Q: What does ωB97M-V/SMD//B3LYP-D4 give for the aqueous reaction H2O + SiF3(OH) → HF + SiF2(OH)2 (undissociated molecules at 1 mol/L in pure water, no explicit solvent) (remark: checked against only a few measurements; the continuum hydrates HF too weakly)?
A: The Gibbs free energy of reaction at 25 °C is 19.9 kJ/mol and the reaction electronic energy is 29.2 kJ/mol.